Simulation summary

Compound, Case, Functional, Remark, Result
a-SiO2 (4.1 OH/nm²), "reaction O-H* + Hf(NMe2)4 → O-Hf(NMe2)3* + HNMe2 (Hf(NMe2)4 = tetrakis(dimethylamido)hafnium) at a full inhibitor layer of butanoic acid (bound by nPrCOOH + OH* → C4H7O2* + H2O; 3.4 per nm²), less one molecule per cell,, simulation cell cross-section 1.45 nm²", ωB97M-V//r²SCAN+rVV10, "not checked against measurements; from a constrained structure, not a true saddle; one patch of a glass that a learned potential made; the slab has a lower form; the true top may be higher", apparent barrier (transition state vs. separated reactants) -1.02 eV; activation energy from the adsorbed state 0.07 eV
clean Ru(0001) surface, "reaction Ru(EtCp)(dmpd) → C14H19Ru* + H* (by C-H scission; Ru(EtCp)(dmpd) = (2,4-dimethylpentadienyl)(ethylcyclopentadienyl)ruthenium) at a full inhibitor layer of butanethiol (bound by BuSH → C4H9S* + ½ H2; 5.7 per nm²), simulation cell cross-section 1.57 nm²", r²SCAN+rVV10, "not checked against measurements; a surface atom is drawn up, over an unknown barrier; from a constrained structure, not a true saddle", "apparent barrier (transition state vs. separated reactants) 4.76 eV; activation energy from the adsorbed state 5.30 eV; inhibitor-induced shift in transition-state energy (inhibited minus uninhibited surface, each at its best site) 6.41 eV"
a-Si3N4 with an areal density of 4.3 per nm² for NH2 and 4.3 per nm² for NH, "reaction N-H* + Hf(OtBu)4 → N-Hf(OtBu)3* + tBuOH (Hf(OtBu)4 = tetrakis(tert-butoxo)hafnium) at a full inhibitor layer of acetic acid (bound by AcOH + NH2* → C2H3O2* + NH3; 4.3 per nm²), less one molecule per cell,, simulation cell cross-section 1.16 nm²", rev-vdW-DF2//r²SCAN+rVV10, not checked against measurements; its edge-sharing tetrahedra may be unusually reactive; one patch of a glass that a learned potential made; the slab has a lower form, "apparent barrier (transition state vs. separated reactants) 1.25 eV; inhibitor-induced shift in transition-state energy (inhibited minus uninhibited surface, each at its best site) 1.90 eV; energy change of reaction from isolated reactants to adsorbed products 1.19 eV; energy of the separated products relative to the separated reactants 0.87 eV"